DFT results

A neutral O vacancy (next to 1 Hf and 1 Zr) in Ba3Hf2ZrO9 in P-3m1 (45-atom cell) was studied in r²SCAN, where its average outward displacement of the defect's nearest neighbors equals 0.008 Å and its largest atomic shift in the host crystal equals 0.035 Å.
Within v2-sregTM, BaNi3 in R-3m, #166 is found to have an average DOS within approximately ±0.2 eV of the Fermi level of 0.932 states/eV per atom and a Fermi-surface average of vF of 2.815 10⁵ m/s.
SnGeSi4N8 in Pm, #6 was studied in r²SCAN, where its avg. distance from Sn to its 4 NNs equals 1.977 Å and its avg. distance from Ge to its 4 NNs equals 1.844 Å.
Within r²SCAN+D3(BJ), a two-dimensional crystal of ErSeI in Pmmn, #59 (1L nanosheet) (remark: not the ground state) is found to have a VBM depth below vacuum of 6.51 eV.
Within r²SCAN, O-site N (NO) (site 5 of 5) in Zn2In2O5 in R3m, #160 (substitution level 1/20) is found to have an a-axis length of 3.440 Å, a c-axis lattice parameter of 34.07 Å, a mean dopant–nearest-neighbour distance of 2.022 Å and a volumetric strain based on volume per atom of 0.285 %.
Zn-site Al (AlZn) in CaZnGe in P6_3/mmc, #194 (substitution level 1/8) was studied in LDA, where its substitution energy E_sub equals 0.28 eV.
BaAg2Al in P63/mmc was studied in r²SCAN, where its formation energy per atom equals -0.26 eV per atom.
ZrIr5 in P2/m was studied in LDA, where its average DOS within approximately ±0.4 eV of the Fermi level equals 0.856 states/eV per atom.